m-O$_{2}$Zr, oxygen vacancy neighboring lanthanum incorporated on the zirconium sublattice, charge +2, spin 1/2, on the O site with 3 Zr at a mean 2.09 Å, about C1 symmetry, nucleus: Zr with 7 O at 2.04 to 2.25 Å, 2.21 Å from the atom with the most spin | PBEsol on HSE06 geometries | quadrupole coupling eQVzz/h of ⁹¹Zr: 23.1 MHz | net spin on the atom (in its Voronoi cell): -0.011 electrons
ordered Hf$_{0.5}$Zr$_{0.5}$O$_{2}$ (No. 7), yttrium incorporated on the hafnium sublattice neighboring lanthanum incorporated on the hafnium sublattice, polar orthorhombic phase, Hf and Zr in alternate (001) planes, charge -1, spin 1/2, about C1 symmetry, nucleus: Zr with 7 O at 2.03 to 2.28 Å, 2.07 Å from the atom with the most spin | PBEsol on HSE06 geometries (remark: this charge is never the stable one) | quadrupole coupling eQVzz/h of ⁹¹Zr: -16.4 MHz | net spin on the atom (in its Voronoi cell): -0.009 electrons
ZrSiO4 (I41/amd), F on O's site next to La on Zr's site, charge -1, spin 1/2, about Cs symmetry, nucleus: Zr with 7 O at 2.14 to 2.35 Å and 1 F at 2.38 Å, with the most spin | DD-PBE0 on HSE06 geometries (remark: not checked against measurements; this charge is never the stable one) | quadrupole coupling eQVzz/h of ⁹¹Zr: -49.0 MHz